When Cs2NaYbCl6 [Fm-3m] (-1.2% biaxial strain in the (001) plane) is calculated with PET-OMat-S (machine-learned potential), the ΔE vs. the undeformed cell is 1.155 meV per atom and the ⟨σ∥⟩ (tension positive) is -0.508 GPa.
When plattnerite (lead(IV) oxide) (-0.5% biaxial strain in the (110) plane) is calculated with DFT-LDA, the ΔE vs. the undeformed cell is 1.049 meV per atom and the ⟨σ∥⟩ (tension positive) is -2.027 GPa.
When Fe2Ni3Pd2 [C2/m] (+1.6% biaxial strain in the (001) plane) is calculated with EAM (force field), the ΔE vs. the undeformed cell is 2.854 meV per atom and the ⟨σ∥⟩ (tension positive) is 2.110 GPa.
We ran r2SCAN meta-GGA on Cd2PbSTe2 [Imm2] (+1.5% biaxial strain in the (001) plane, other dimensions held) and found that its ΔE vs. the undeformed cell is 3.538 meV per atom and its ⟨σ∥⟩ (tension positive) is 1.177 GPa.
When Ga2Hf3 [P4/mbm] (+3% biaxial strain in the (001) plane) is calculated with mBEEF (remark: doubtful), the ΔE vs. the undeformed cell is 7.312 meV per atom.
When MnO3Zr [R3c] (-0.75% biaxial strain in the (0001) plane) is calculated with PET-OMat-S (machine-learned potential), the ΔE vs. the undeformed cell is 1.267 meV per atom and the ⟨σ∥⟩ (tension positive) is -2.151 GPa.
When Pb4S6SeSn3 [Cm] (+2% uniaxial strain along [010], other dimensions held) is calculated with DFT (PBEsol), the ΔE vs. the undeformed cell is 2.711 meV per atom and the uniaxial stress (+ tensile, − compressive) is 1.883 GPa.
We ran HSE06 hybrid DFT on magnesium orthotitanate [Imma] (-2.4% biaxial strain in the (010) plane, other dimensions held) (remark: doubtful: two programs disagree under PBEsol) and found that its ΔE vs. the undeformed cell is 15.17 meV per atom.
When pyrochlore bismuth iridate (+1.5% biaxial strain in the (111) plane) is calculated with PET-OMAD-S (machine-learned potential), the ΔE vs. the undeformed cell is 5.648 meV per atom and the ⟨σ∥⟩ (tension positive) is 4.781 GPa.
We ran MACE-MPA-0 (machine-learned potential) on Al2LaO6Sc [Imm2] (+0.8% biaxial strain in the (001) plane) and found that its ΔE vs. the undeformed cell is 1.488 meV per atom and its ⟨σ∥⟩ (tension positive) is 2.787 GPa.
When Ce2Fe3Ge9La [Fmm2] (+1.5% biaxial strain in the (001) plane) is calculated with PET-OMat-S (machine-learned potential), the ΔE vs. the undeformed cell is 4.697 meV per atom and the ⟨σ∥⟩ (tension positive) is 2.590 GPa.
When CdGa4SSb4 [R3m] (+2.4% uniaxial strain along [11-20]) is calculated with vdW-DF2, the ΔE vs. the undeformed cell is 2.628 meV per atom and the uniaxial stress (+ tensile, − compressive) is 1.195 GPa.
When Ag2GeSSe2 [Cmc21] (+1.2% biaxial strain in the (001) plane) is calculated with r2SCAN meta-GGA, the ΔE vs. the undeformed cell is 1.522 meV per atom and the ⟨σ∥⟩ (tension positive) is 0.873 GPa.
When β-NaFeO2-type magnesium silicon nitride (+1.6% uniaxial strain along [001], other dimensions held) is calculated with PET-OMat-S (machine-learned potential), the ΔE vs. the undeformed cell is 2.691 meV per atom and the uniaxial stress (+ tensile, − compressive) is 5.003 GPa.
We ran MACE-MPA-0 (machine-learned potential) on La2O6SnSr [R3] (+2% biaxial strain in the (0001) plane) and found that its ΔE vs. the undeformed cell is 8.778 meV per atom and its ⟨σ∥⟩ (tension positive) is 4.274 GPa.
We ran r2SCAN meta-GGA on IrMo3PtRu [Amm2] (+1.2% uniaxial strain along [001]) (remark: doubtful) and found that its ΔE vs. the undeformed cell is 2.158 meV per atom.
When TiTaCu5Pt [Pmm2] (-2.4% biaxial strain in the (001) plane) is calculated with PET-MAD-S 1.6 (machine-learned potential), the ΔE vs. the undeformed cell is 13.41 meV per atom and the ⟨σ∥⟩ (tension positive) is -6.838 GPa.
We ran Stillinger-Weber (force field) on Hg3Se2Te [Cmc21] (-1% uniaxial strain along [001]) and found that its ΔE vs. the undeformed cell is 0.499 meV per atom and its uniaxial stress (+ tensile, − compressive) is -0.539 GPa.
We ran PET-OMat-S (machine-learned potential) on Ru4CoPtAl6 [P4/mmm] (-1% biaxial strain in the (001) plane) and found that its ΔE vs. the undeformed cell is 2.562 meV per atom and its ⟨σ∥⟩ (tension positive) is -3.063 GPa.
When ordered Cu2GeTe0.5S0.5Se2 [Cm] (-2% biaxial strain in the (010) plane) is calculated with r2SCAN meta-GGA, the ΔE vs. the undeformed cell is 7.274 meV per atom and the ⟨σ∥⟩ (tension positive) is -2.570 GPa.
We ran DFT (PBEsol) on tetragonal perovskite strontium stannate (+3% biaxial strain in the (001) plane) and found that its ΔE vs. the undeformed cell is 18.44 meV per atom and its ⟨σ∥⟩ (tension positive) is 7.374 GPa.
When ordered ScSe0.2S0.8 [Immm] (-1% uniaxial strain along [100]) is calculated with PET-OMAD-S (machine-learned potential), the ΔE vs. the undeformed cell is 0.542 meV per atom and the uniaxial stress (+ tensile, − compressive) is -0.997 GPa.
When CdIn2SiO6 [R3] (+4.5% uniaxial strain along [0001]) is calculated with PET-OMAD-S (machine-learned potential), the ΔE vs. the undeformed cell is 14.07 meV per atom and the uniaxial stress (+ tensile, − compressive) is 8.918 GPa.
When BaCu4Se3 [Cmcm] (+3% biaxial strain in the (100) plane, other dimensions held) is calculated with r2SCAN meta-GGA (remark: doubtful), the ΔE vs. the undeformed cell is 12.49 meV per atom.